First-principles data

Compound  Symmetry  System  Functional  Remark  Result
MoTeO4  Cmmm  -  WC  -  average DOS within approximately ±0.2 eV of the Fermi level 0.301 states/eV per atom; spin polarization near the Fermi level 74.06 %; largest on-site spin moment 1.552 μB
L10 NiPd  P4/mmm  -  PBE  -  average DOS within approximately ±0.2 eV of the Fermi level 1.694 states/eV per atom; average Fermi velocity 2.702 10⁵ m/s; spin polarization near the Fermi level -77.87 %; largest on-site spin moment 0.776 μB
Ti2TaWRu4  P4/mmm  -  rev-vdW-DF2  -  average DOS within approximately ±0.2 eV of the Fermi level 1.228 states/eV per atom
BiFe2SbO6  Cm  -1% biaxial strain in the (100) plane  PBE  doubtful  average DOS within approximately ±0.2 eV of the Fermi level 0.144 states/eV per atom; spin polarization near the Fermi level -15.41 %
Ti2AlC MAX phase  -  at 6 GPa  PBEsol  -  average DOS within approximately ±0.2 eV of the Fermi level 0.343 states/eV per atom
WRuN2  P3m1  at 10 GPa  rSCAN  -  average DOS within approximately ±0.2 eV of the Fermi level 0.555 states/eV per atom
GaInAsSb  C2/m  -  PBE  -  average DOS within approximately ±0.2 eV of the Fermi level 0.376 states/eV per atom; average Fermi velocity 10.42 10⁵ m/s
Sn3STe2  I4/mmm  on the lattice of Zn3STe2  PBEsol  -  average DOS within approximately ±0.2 eV of the Fermi level 0.338 states/eV per atom
CrN  I4/mmm  -  LDA (VWN)  -  average DOS within approximately ±0.2 eV of the Fermi level 0.614 states/eV per atom; average Fermi velocity 3.251 10⁵ m/s
Ti4CN3  Pm-3m  at 2.5 GPa  BLYP  -  average DOS within approximately ±0.2 eV of the Fermi level 0.410 states/eV per atom
WP  P63mc  -  PBE  -  average DOS within approximately ±0.2 eV of the Fermi level 0.662 states/eV per atom
ordered Hf0.75Zr0.25N  Cmmm  on the lattice of Hf3TiN4  PBEsol  -  average DOS within approximately ±0.2 eV of the Fermi level 0.301 states/eV per atom; Voigt–Reuss–Hill shear modulus 184.9 GPa; Young's modulus (Voigt–Reuss–Hill average) 470.6 GPa; ν_VRH 0.273; isotropic aggregate V_P 6.758 km s⁻¹; polycrystalline transverse sound velocity 3.779 km s⁻¹